Calculated properties

AlGa3As2Sb2 (Pmm2, orthorhombic), -0.8% biaxial strain in the (100) plane / HSE06 (remark: without LO-TO splitting) / ω_max(Γ): 362 cm⁻¹